First-principles data

Crystal  Symmetry  Case  Method  Surface energy [J/m²]
Cd2STe  P3m1  (11-20) surface, 6.5 Å film  DFT (LDA)  0.34